Simulation summary

BiPd₆La (#123), Au_Pd center (next to 4 La and 8 Pd), 1 in 24 by vdW-DF3-opt2 (remark: doubtful: it includes the strain energy of another functional's geometry) → substitutional energy 0.2 eV
Co₁₂Y₂P₇ (#174), La_Y center (15-fold site), 1 in 4 by DFT-PBEsol → substitutional energy 1.0 eV
Cu₄Sc₃Si₄ (#12), Ge_Si center (3-fold site), 1 in 12 by SevenNet-0 (machine-learned potential) → substitutional energy 0.0 eV
ordered Cd₀.₅Hg₀.₂₅Zn₀.₂₅Te (#111), Mn_Zn center, 1 in 4 by DFT (LDA) (remark: doubtful: it includes the strain energy of another functional's geometry) → substitutional energy 1.3 eV